Q: What does r2SCAN shifted to the HSE06 gap give for AlNbO4 (space group No. 60)?
A: The refractive index at 589 nm for light polarized along a is 2.33, the refractive index along the b axis at 589 nm is 2.19 and the refractive index along the c axis at 589 nm is 2.24.

Q: What does r2SCAN+rVV10 shifted to the HSE06 gap give for C12H9NO3S2 (space group P-1)?
A: The RI at 589 nm (vibration direction 22° from a) is 1.60, the real part of the refractive index at 589 nm with the electric field 32° off the b axis is 2.20 and the principal index of refraction at λ = 589 nm with vibration direction 55° from c is 2.37.

Task: estimate the r2SCAN+rVV10 shifted to the HSE06 gap result for LiAt·H2O (space group No. 51).
Answer: refractive index at 589 nm for light polarized along a 1.97, refractive index along the b axis at 589 nm 2.01 and refractive index along the c axis at 589 nm 2.05

Task: estimate the r2SCAN+U shifted to the HSE06 gap result for CrSbF4 (space group No. 31).
Answer: refractive index at 589 nm for light polarized along a 1.92, refractive index along the b axis at 589 nm 3.50 and refractive index along the c axis at 589 nm 3.46

Q: What does r2SCAN shifted to the HSE06 gap give for CsRbAuH3 (space group P63/mmc)?
A: The ordinary index no at 589 nm (E ⊥ c) is 2.00 and the refractive index along the c axis at 589 nm is 1.87.

Q: What does r2SCAN shifted to the HSE06 gap give for Ba6Ca2Ru3TaO18 (space group No. 8)?
A: The refractive index along the b axis at 589 nm is 2.23, the RI at 589 nm (vibration direction 6° from a) is 2.24 and the refractive index (589 nm, nearly ⊥ ab plane) is 2.32.

Task: estimate the r2SCAN+rVV10 shifted to the HSE06 gap result for FrK2Br3 (space group No. 164).
Answer: ordinary index no at 589 nm (E ⊥ c) 1.66 and refractive index along the c axis at 589 nm 1.67

Task: estimate the r2SCAN shifted to the HSE06 gap result for NaInSnF6 (space group No. 102).
Answer: ordinary index no at 589 nm (E ⊥ c) 1.63 and refractive index along the c axis at 589 nm 1.65

Task: estimate the r2SCAN+U shifted to the HSE06 gap result for Sc2GaVO6 (space group R3).
Answer: ordinary index no at 589 nm (E ⊥ c) 2.09 and refractive index along the c axis at 589 nm 2.03

Q: What does r2SCAN+rVV10 shifted to the HSE06 gap give for CaHfBr6 (space group P-31m)?
A: The ordinary index no at 589 nm (E ⊥ c) is 1.92 and the refractive index along the c axis at 589 nm is 1.99.

Q: What does r2SCAN+U shifted to the HSE06 gap give for Mn(CO3)2 (space group No. 14)?
A: The refractive index along the b axis at 589 nm is 2.08, the RI at 589 nm (vibration direction 26° from a) is 2.45 and the principal index of refraction at λ = 589 nm with vibration direction 56° from c is 2.50.

Task: estimate the r2SCAN shifted to the HSE06 gap result for Ag2V2O7 (space group C2/m).
Answer: RI at 589 nm (vibration direction 34° from a) 2.49, refractive index along the b axis at 589 nm 1.59 and principal index of refraction at λ = 589 nm with vibration direction 27° from c 2.04

Task: estimate the r2SCAN shifted to the HSE06 gap result for EuMg3SiN4 (space group I41/a).
Answer: ordinary index no at 589 nm (E ⊥ c) 2.36 and refractive index along the c axis at 589 nm 2.65

Q: What does r2SCAN+rVV10 shifted to the HSE06 gap give for Cs2OsO2Cl4 (space group I4/mmm)?
A: The ordinary index no at 589 nm (E ⊥ c) is 1.83 and the refractive index along the c axis at 589 nm is 2.06.

Q: What does r2SCAN shifted to the HSE06 gap give for bertrandite (Be4Si2O7(OH)2)?
A: The refractive index at 589 nm for light polarized along a is 1.57, the refractive index along the b axis at 589 nm is 1.59 and the refractive index along the c axis at 589 nm is 1.59.
Measurements on it find a refractive index of 1.602 (bertrandite, at 589 nm) and a refractive index of 1.605 (bertrandite, at 589 nm, single tabulated index).

Task: estimate the r2SCAN shifted to the HSE06 gap result for Ca3H5Cl (space group No. 63).
Answer: refractive index at 589 nm for light polarized along a 2.01, refractive index along the b axis at 589 nm 1.99 and refractive index along the c axis at 589 nm 2.02

Task: estimate the r2SCAN+rVV10 shifted to the HSE06 gap result for SrPuCl4 (space group No. 15).
Answer: refractive index along the b axis at 589 nm 1.91, refractive index n at 589 nm for polarisation normal to (100) 1.94 and refractive index along the c axis at 589 nm 2.66

Task: estimate the r2SCAN+rVV10 shifted to the HSE06 gap result for Na3DyBi2Se6 (space group No. 12).
Answer: refractive index along c* at a wavelength of 589 nm 2.98, refractive index at 589 nm for light polarized along a 3.35 and refractive index along the b axis at 589 nm 3.36

Task: estimate the r2SCAN shifted to the HSE06 gap result for Ca2BiZnO5 (space group Cmc21).
Answer: refractive index at 589 nm for light polarized along a 2.12, refractive index along the b axis at 589 nm 2.46 and refractive index along the c axis at 589 nm 2.14

Task: estimate the r2SCAN shifted to the HSE06 gap result for Ac3Ta2N5S2 (space group I4/mmm).
Answer: ordinary index no at 589 nm (E ⊥ c) 3.30 and refractive index along the c axis at 589 nm 3.01

Task: estimate the r2SCAN shifted to the HSE06 gap + spin-orbit coupling result for RbCaBi (space group No. 129).
Answer: ordinary index no at 589 nm (E ⊥ c) 3.37 and refractive index along the c axis at 589 nm 3.29

Q: What does r2SCAN shifted to the HSE06 gap give for NaGd(NH2)4 (space group No. 15)?
A: The principal index of refraction at λ = 589 nm with vibration direction 9° from c is 1.69, the refractive index at 589 nm nearly normal to the bc plane is 1.74 and the refractive index along the b axis at 589 nm is 1.74.

Q: What does r2SCAN+rVV10 shifted to the HSE06 gap give for C8H11ClCuN2O3S (space group No. 2)?
A: The n(589 nm, E nearly ⊥ ac) is 1.59, the principal index of refraction at λ = 589 nm with vibration direction 22° from c is 1.77 and the RI at 589 nm (vibration direction 16° from a) is 1.79.

Q: What does r2SCAN shifted to the HSE06 gap give for RbKPbO3 (space group No. 15)?
A: The refractive index n at 589 nm for polarisation normal to (100) is 1.84, the refractive index along the c axis at 589 nm is 1.93 and the refractive index along the b axis at 589 nm is 1.99.

Q: What does r2SCAN shifted to the HSE06 gap give for CaCrTeO6 (space group No. 163)?
A: The ordinary index no at 589 nm (E ⊥ c) is 2.10 and the refractive index along the c axis at 589 nm is 1.93.

Q: What does r2SCAN+rVV10 shifted to the HSE06 gap give for KSnAsS5 (space group No. 55)?
A: The refractive index at 589 nm for light polarized along a is 2.58, the refractive index along the b axis at 589 nm is 2.60 and the refractive index along the c axis at 589 nm is 2.58.

Q: What does r2SCAN shifted to the HSE06 gap give for AcBeZrN3 (space group No. 11)?
A: The refractive index at 589 nm for light polarized along a is 2.85, the refractive index along c* at a wavelength of 589 nm is 2.93 and the refractive index along the b axis at 589 nm is 3.18.

Q: What does r2SCAN+rVV10 shifted to the HSE06 gap give for RbY5Se8 (space group No. 12)?
A: The principal index of refraction at λ = 589 nm with vibration direction 15° from c is 2.51, the RI at 589 nm (vibration direction 29° from a) is 2.58 and the refractive index along the b axis at 589 nm is 2.64.

Q: What does r2SCAN shifted to the HSE06 gap give for Li3MnCr2S6 (space group No. 12)?
A: The refractive index (589 nm, nearly ⊥ ab plane) is 2.59, the refractive index along the b axis at 589 nm is 3.02 and the RI at 589 nm (vibration direction 9° from a) is 3.28.

Task: estimate the r2SCAN+rVV10 shifted to the HSE06 gap result for C22H16N2O2 (space group No. 2).
Answer: RI at 589 nm (vibration direction 28° from a) 1.62, principal index of refraction at λ = 589 nm with vibration direction 33° from c 2.61 and real part of the refractive index at 589 nm with the electric field 22° off the b axis 3.32

Q: What does r2SCAN+U shifted to the HSE06 gap give for ErNiO3 perovskite (space group No. 14)?
A: The refractive index along c* at a wavelength of 589 nm is 2.28, the refractive index along the b axis at 589 nm is 2.33 and the refractive index at 589 nm for light polarized along a is 2.47.

Q: What does r2SCAN shifted to the HSE06 gap give for NaNbO3 (space group No. 26)?
A: The refractive index at 589 nm for light polarized along a is 2.25, the refractive index along the b axis at 589 nm is 2.23 and the refractive index along the c axis at 589 nm is 2.17.